compound & symmetry & case & method & result \\
\hline
neltnerite (CaMn₆SiO₁₂) & - & - & r2SCAN+U & maximum atomic magnetic moment μ_max 3.43 μ_B; volume magnetization μ0M 1.31 T; energy of the lowest non-ferromagnetic order relative to the ferromagnetic state 19 meV per magnetic atom \\
(114)-oriented LiMg₃Ga₃ surface & Cmcm & - & DFT-r2SCAN & surface formation energy 0.66 J/m² \\
Sc₃SbTe₃ & P2₁/m & - & r2SCAN+rVV10 & shear modulus 29 GPa; E 72 GPa \\
HfZr3N4 & R-3m & - & the Boltzmann equation for a metal (r2SCAN, scaled by Ziman's formula, with PBEsol's spin-orbit correction) & phonon-limited resistivity at 77 K from the Ziman formula (r2SCAN, including any spin-orbit correction) 1.86 uOhm cm \\
chalcopyrite AgInSe2 & I-42d & - & DFT-r2SCAN & shear modulus 14 GPa; E 37 GPa \\
BaNd₂Mn₂O₇ & I4/mmm & - & DFT-r2SCAN & compression modulus 164 GPa \\
Cs₂Te₃ & Cmc2₁ & - & at 0 K, r2SCAN+rVV10 & largest component of the clamped Pockels tensor 59.86 pm/V; largest product of refractive index cubed and clamped Pockels coefficient 1648.5 pm/V; clamped n³r/ε in the optimal direction (ε parallel to the applied field) 135.14 pm/V \\
CrAl₇ & Fm3̄m & - & DFT-r2SCAN & net magnetic moment μ 0.44 Bohr magnetons per atom \\
ordered GeSe₀.₂₅S₀.₇₅ & P1̄ & temperature: 600, bands: hse06, doping: 19 & Boltzmann transport at a constant relaxation time (r2SCAN's bands fitted to HSE06's, with spin-orbit coupling) & p-type Seebeck coefficient S (10¹⁹ cm⁻³, 600 K, CRTA) 443 uV/K; hole conductivity effective mass at 600 K and a carrier concentration of 10¹⁹ cm⁻³ 0.98 m_0; hole Fermi-surface complexity factor (carrier density 10¹⁹ cm⁻³, T = 600 K) 2.0; maximum p-type power factor at 600 K (τ = 10 fs) 31.5 μW/(cm K²); maximum p-type power factor along the best axis at 600 K (τ = 10 fs) 46.5 μW/(cm K²); best-to-worst-axis S²σ ratio at 600 K, at the hole concentration that maximizes the best-axis S²σ 2.5 \\
FeSbTe & P2₁/c & - & DFT-HSE06 & calculated band gap Eg 0.73 eV \\
CdGaO(BO₃) & Ccc2 & - & DFT-r2SCAN & compression modulus 101 GPa \\
(102)-oriented Sc₂IrIn surface & P4/mmm & - & DFT-r2SCAN & work function Φ 3.79 eV \\